Calculated properties

crystal & space group & case & theory & remark & result \\
\hline
monocation [Co(C₆H₅O₃)(H₂O)₄]⁺ in water solution & - & octahedral, quartet, ligand bound by 1 carbonyl O and 1 phenolic O; ligand, in any protonation state: maltolate & B3LYP-D4/C-PCM with no outer waters & - & bond length r(O-H) at the H bearing the most positive charge 0.971 Å; zero-point energy (ZPE) 522.5 kJ/mol; CN_Co 6 \\
CO adsorbed on Si-terminated MnP-type RhSi(011) (axes b < a < c) & - & - & detailed balance with unit sticking on r2SCAN+rVV10//rev-vdW-DF2 & the same calculation in rev-vdW-DF2 missed its lab check on binding energies & log₁₀ of the desorption rate coefficient in s⁻¹ at 200 °C 2.7; log₁₀ of the desorption rate coefficient in s⁻¹ at 300 °C 5.0; log₁₀ of the desorption rate coefficient in s⁻¹ at 400 °C 6.5 \\
Si & - & B-vacancy complex, net spin moment: 1 μB for charge 0, 2 μB for charge -1 & DD-r2SCAN & the spin is unsure & ΔQ (0/-1) 3.09 amu^½ Å; maximum ionic displacement between the 0 and -1 charge states 0.25 Å \\
porous low-k organosilicate glass (SiCOH) with two methyl groups per three Si atoms (simulated as Si₂₇C₁₈O₄₅H₅₄) & - & reaction Si-CH3 + H2 → Si-H + CH4 of one molecule with one Si-CH3 bond, at a typical Si–C linkage of 1.84 Å, target Si bonded to 3 O and 1 C, leaving C to 3 H and 1 Si, with Si–C–X angles of 111°, 111° and 112° & rev-vdW-DF2 on r2SCAN+rVV10 geometries & barely checked against measurements; the glass is a bond-switching model; other bonds change too; probably about 0.2 eV too low, to judge by coupled cluster on molecules & ETS (vs. free gas + empty glass) 2.92 eV; ΔE‡ relative to the molecule's lowest minimum beside the bond 2.98 eV \\
gas-phase reaction BCl2(NHEt) → BCl2(NH2) + C2H4 & - & - & CCSD(T)//PBE0-D3(BJ) & not checked against measurements & single-step barrier height in enthalpy at 298 K 348.9 kJ/mol \\
aqueous-phase Zn–O bond scission by NH₃ in the Zn(OH)(H₂O)₂–OZn(OH)(H₂O)₂ cluster model of In-, Ga-, Zn- or Sn-based oxides (IGZO, ITO, etc.) & - & 3 extra explicit H2O, [etchant] = 1 M, incoming ligand coordinates to the metal first & r2SCAN-D4/SMD//B3LYP-D4 & this method missed its lab check; includes the metal's uptake of water; the metal may hold too few waters; forms with a further bridge, which can be much lower, were left out & ΔGRC relative to isolated reactants (T = 25 °C) -16.4 kJ/mol; first transition-state free energy referenced to the reactants at infinite separation (zinc–nitrogen bond formation, 25 °C) 11.0 kJ/mol; Gibbs free energy of the intermediate (bond intact, new non-water ligand on the metal) relative to the separated reactants at 25 °C -42.9 kJ/mol; Gibbs free energy change ΔG on going from the separated reactants to the second TS (Zn–O scission) at 25 °C -7.2 kJ/mol; G_rel of the product complex (25 °C, reference: infinitely separated reactants) -29.6 kJ/mol \\
reaction Ni(acac)2* → Ni(CH3C(O)CC(CH3)O)(acac)* + H* on Al/Ni-terminated NiAl(110) precovered with 2.4 CH3 per nm² & - & 1.64 nm² cell, acac: acetylacetonate & harmonic transition-state theory on optB88-vdW//rev-vdW-DF2 & the same calculation in rev-vdW-DF2 missed its lab check on clean surfaces' barriers; any barrier to entering the layer is left out; may be too fast, as any rise to the separated fragments isn't counted & log10 of the reactive uptake coefficient at 300 °C, excluding site blocking by the layer -6.0 \\
TiSi2 & Fddd & Ru on Ti's site, rich limits set by the pure elements or spontaneous vacancies, ignoring other compounds & optB86b-vdW on r2SCAN geometries & not checked against measurements & defect formation energy of dissolved Ru, Ti-rich chemical potentials, bulk Ru reference 0.48 eV; defect formation energy of dissolved Ru, Si-rich chemical potentials, bulk Ru reference -1.17 eV \\
gas-phase electron-impact dissociative ionization e + WH₂F₂ → WH₂F⁺ + F + 2e & - & - & B2GP-PLYP-D3(BJ)//ωB97X-D3(BJ) & not checked against measurements; a ground state's spin is unsure & 0 K thermochemical threshold energy 14.30 eV \\
Ir(111), with a quarter layer of O in fcc hollows (2×2) & - & C atom (bonded to 3 H and N; C-N 1.40 Å; one of 2 alike) of intact adsorbed SiMe2(NMe2)2, coverage 0.98 per nm² & RPBE ΔSCF on r2SCAN+rVV10 geometries & its lab check passed, but had no case like this & binding energy of the C 1s photoemission line (zero at the Fermi level, calibrated using one measured line) 284.75 eV \\
the reaction PF2* → PF* + F* on Ni/Si-terminated NiSi(111) & - & - & optB88-vdW//rev-vdW-DF2 & the same calculation in rev-vdW-DF2 missed its lab check; the surface itself rearranges & activation energy (Ea) relative to the adsorbed reactant state 0.47 eV \\
clean wurtzite ZnO(101̄0) surface & - & reaction ZnCl2(TMEDA)* + 2 H* (on O) → Zn vacancy holding 2 H + ZnCl2(TMEDA)(g) (TMEDA = tetramethylethylenediamine) at a top Zn atom (originally bonded to 3 O), 1.34 nm^2 surface supercell & ωB97M-V//r2SCAN+rVV10 & not checked against measurements; a state may be metastable & energy to desorb the etch product 3.03 eV \\
self-trapped holes (a peroxide at charge +2) in amorphous In-Ga-Zn oxide (In:Ga:Zn = 2:3:1) & - & mean over sites at the top of the valence band & r2SCAN & a learned potential made the glass; not checked against measurements, and a related check on crystals missed & (2+/0) defect level below the bottom of the conduction band 1.65 eV; (2+/0) defect level above the top of the valence band -0.07 eV \\
elementary step CHC* → CH* + C* on Mo₃Si(110) with Si termination & - & - & optB88-vdW//rev-vdW-DF2 & the same calculation in rev-vdW-DF2 missed its lab check & activation energy (Ea) relative to the adsorbed reactant state 1.59 eV \\
monolayer MoSe2 on a polar monolayer of α-In2Se3-type Ga2Se3 & - & 2×2 on √3×√3 cells, rotated by 30°, the polar layer strained to fit, the polar layer's dipole towards MoSe2, which lies on its fourfold side & HSE06 on r2SCAN+rVV10 geometries & not checked against measurements & valence band maximum of MoSe₂ relative to that of the polar layer -0.292 eV; top of the MoSe₂ valence band referred to the vacuum level under the polar layer -6.991 eV; conduction band offset of MoSe₂ relative to the polar layer -0.237 eV; MoSe₂ CBM referenced to the vacuum level on the polar-layer side -5.062 eV \\
bare Pt(111) & - & (1-ethyl-1,4-cyclohexadiene)(ethylbenzene)ruthenium adsorbed, 1.07 nm² cell, gas at 10 Pa & transition-state theory on optB88-vdW//r2SCAN+rVV10 & not checked against measurements; crowded by its periodic images; its electronic state is in doubt; the adsorbed molecule has a nearly broken bond & log10 of the fractional coverage of physisorbed or chemisorbed intact molecules in equilibrium with the gas at 250 °C, not counting reactions 0.0 \\
amorphous Hf2Si2O5N2 & - & reaction Si-N + NH3 → Si-NH2 + H-N of one molecule with one Si-N bond, at one 1.78 Å bond picked for a low transition state and for a low product, with the attacked Si bonded to 3 O and 1 N, and the leaving N to 3 Si at angles of 116° and 120° to the bond, with the molecule beside it, before it reacts & r2SCAN+rVV10 & a learned potential made the glass & Bader atomic charge Q of the attacked silicon centre 3.21 e; net Bader charge on the departing N -2.28 e; AIM charge on the nitrogen atom from the reactant molecule -1.38 e; transferred-H Bader charge 0.44 e \\
α-quartz SiO2(0001) with 9.7 F per nm² & - & etch step (*O)2SiF2 + ClF3(g) → (*O)SiF3 + *OClF2 (ClF3 breaking the Si-O back bond), 1.44 nm^2 surface supercell & transition-state theory on r2SCAN+rVV10 & this method missed its lab check on barriers; a lower path may exist & log10 of the rate of passing over the activation barrier in s⁻¹ per available site, gas reactant at 1 Torr, 25 °C -17.9; log10 of the rate of passing over the activation barrier in s⁻¹ per available site, gas reactant at 1 Torr, 250 °C -10.4; log10 of the rate of passing over the activation barrier in s⁻¹ per available site, gas reactant at 1 Torr, 600 °C -6.1; log10 of the surface reaction rate constant in s⁻¹ at 25 °C, from the adsorbed state -11.8; log10 of the surface reaction rate constant in s⁻¹ at 250 °C, from the adsorbed state -2.4; log10 of the surface reaction rate constant in s⁻¹ at 600 °C, from the adsorbed state 2.7 \\
In-Ga-O in the amorphous phase (In:Ga at. ratio 1:5) & - & Ga atom (bonded to 6 O; 2.82 Å from the defect) at interstitial H (charge +1; as a hydroxyl; nearest metals Ga at 2.3 Å, Ga at 2.4 Å, Ga at 2.5 Å, Ga at 2.8 Å and Ga at 3.4 Å) & r2SCAN & not checked against measurements; a learned potential made the glass; includes a lasting rearrangement of the glass; without the cell's charged background, about 0.2 eV higher per unit of positive charge; with the core hole its sign may differ & Ga 1s XPS binding energy shift (initial-state approximation) referenced to the mean of all Ga sites in the defect-free film -0.39 eV; initial-state gallium 1s core-electron binding energy minus that of the same atom without the defect 0.02 eV \\
Ru(0001)-(2×2) with 0.25 ML of O in hcp sites & - & surface Ru atom (bonded to 9 Ru, and to O of the adsorbate; 1.2 Å below the adsorbate-free surface's top heavy atom) beside intact adsorbed CF3COOH, adsorbed at a surface density of 0.99 × 10¹⁴ per cm² & PBEsol ΔSCF on r2SCAN+rVV10 geometries & its lab check passed, but had no case like this & binding energy of the Ru 3d5/2 photoemission line (zero at the Fermi level, calibrated using one measured line) 279.78 eV; Ru 3d5/2 binding energy shift relative to the substrate peak -0.21 eV \\
amorphous Si₃N₄ with 4.3×10¹⁴ cm⁻² NH₂ and 4.3×10¹⁴ cm⁻² NH & - & GeH4 adsorbed, simulation cell cross-section 1.16 nm² & r2SCAN+rVV10 & one patch of a glass that a learned potential made; the slab has a lower form & change in surface dipole moment per simulation cell upon adsorption (positive when its positive end faces outward) -0.10 e Å; zero-point energy correction to the adsorption energy 0.04 eV; entropy change upon adsorption within the harmonic approximation, T = 250 °C, p = 1 bar -122 J/(mol K) \\
cleavage of hydrogen from surface-bound CH₂CH, with CH₂C and H both staying adsorbed, on Mo₅Si₃(110) terminated by silicon & - & - & rev-vdW-DF2 & the barrier may be too low, as DFT didn't follow the whole path & dTS(C-H), breaking bond 1.63 Å; ν‡ (magnitude of the imaginary frequency, fixed slab) 850 cm⁻¹; net atomic Bader charges summed over the adsorbate in the transition state -1.30 e; zero-point energy correction to the forward activation energy -0.15 eV \\
wurtzite GaN co-doped with Mg on 8.33% of cation sites and O on 8.33% of anion sites & - & zero external stress, random alloy modelled by one Ga₄₄Mg₄N₄₄O₄ SQS & r2SCAN & not checked against measurements & vL along c at constant D 7.99 km s⁻¹ \\
the reaction AlH(N(CH3)2)2* → AlH(N(CH3)2)* + N(CH3)2* on Al-terminated Al3Ta(110) & - & - & harmonic transition-state theory on RPBE//rev-vdW-DF2 & - & log₁₀ of the forward rate constant kf (s⁻¹) at 200 °C 1.2; log₁₀ of the forward rate constant kf (s⁻¹) at 300 °C 3.3; log₁₀ of the forward rate constant kf (s⁻¹) at 400 °C 4.8; log10 of the reverse rate constant in s⁻¹ at 300 °C, per site at unit coverages 6.1; log10 of the reactive sticking coefficient at 300 °C -2.1 \\
CH3C(O)CHCCH2 adsorbed on Mo(321) & - & - & rev-vdW-DF2 & - & ΔZPE of adsorption -0.02 eV; net adsorbate charge (Bader partitioning of the electron density) -1.69 e; ΔΦ upon adsorption (1 adsorbate per 1.11 nm²) -0.43 eV; maximum harmonic vibrational wavenumber of the adsorbate 3034 cm⁻¹ \\
added Cu atom in organosilicate glass (SiCOH), methyl-to-silicon ratio 2:3 & - & charge q = +2, EF − E_VBM = Eg/2, mean of the per-cell minimum-energy sites & DD-PBE0 on r2SCAN geometries & not checked against measurements; the glass is a bond-switching model & solution energy referenced to the isolated Cu atom 0.53 eV \\
H₂* cracking to 2 atomic H* on an Al₃Sc(111) slab with an Al/Sc mixed termination & - & - & harmonic transition-state theory on r2SCAN+rVV10//rev-vdW-DF2 & the same calculation in rev-vdW-DF2 missed its lab check on barriers; DFT didn't follow the whole path & log₁₀ of the forward rate constant kf (s⁻¹) at 200 °C 8.6; log₁₀ of the forward rate constant kf (s⁻¹) at 300 °C 9.2; log₁₀ of the forward rate constant kf (s⁻¹) at 400 °C 9.6; log10 of the reverse rate constant in s⁻¹ at 300 °C, per site at unit coverages 3.5; log10 of the reactive sticking coefficient at 300 °C -2.8 \\
freestanding (100)-oriented antipolar Pbca Hf₀.₅Zr₀.₅O₂ thin film with a thickness of 2 cation layers & - & 10.0 x 5.2 x 5.1 Å reference cell for hkl, interleaved Hf and Zr planes, uncovered surfaces & PBEsol on r2SCAN+rVV10 geometries & not checked against measurements & surface energy (mean of both faces) 1.67 J/m²; ΔE_tot w.r.t. the bulk P21/c phase 1422.6 meV per cation; relative energy of the parent bulk polymorph, referenced to bulk monoclinic P21/c 40.9 meV per cation; magnitude of the vacuum potential step across the slab 0.00 eV \\
Li₂CuSn₂ & I4₁/amd & r2SCAN-relaxed structure & LAK + Boltzmann transport with a constant mean free path & the same calculation in r2SCAN missed its lab check & ordinary RH (B ∥ a, B → 0, 295 K) 6.25 ×10⁻¹⁰ m³/C; 295 K low-field ordinary Hall coefficient (B along c, electrons negative, holes positive) 2.33 ×10⁻¹⁰ m³/C; orientation-averaged normal Hall coefficient at 295 K (low field, negative for n-type conduction) 4.95 ×10⁻¹⁰ m³/C \\
dissociation of adsorbed AlH(CH₃CH(CH₃)O) into adsorbed AlH and adsorbed CH₃CH(CH₃)O on Al-terminated Al₃Ti(110) & - & - & r2SCAN+rVV10//rev-vdW-DF2 & the same calculation in rev-vdW-DF2 missed its lab check; the saddle has no imaginary mode on a rigid slab & activation energy (Ea) relative to the adsorbed reactant state 0.59 eV \\
SiO₂ film on the Si(001) substrate in model 3 & - & Si atom (bonded to 3 Si at 2.35 to 2.39 Å; 3.7 Å from the defect's centre; 8.9 Å into the Si from the interface) at a Si vacancy (charge -2; 8.8 Å into the Si from the interface) in a stack & PBEsol ΔSCF on HSE06 geometries & atoms' shifts narrowly missed their lab check; one small model of the interface; the carrier is trapped on other atoms nearby; the frozen core made Si's shifts 12% too large in test molecules & ΔBE(Si 2p), final-state term, w.r.t. mean line inside defect-free Si -0.22 eV \\
the gas-phase reaction SnMe2F2 → SnMeF2 + Me & - & - & CCSD(T)//PBE0-D3(BJ) & - & bond dissociation enthalpy at 298 K 293.3 kJ/mol \\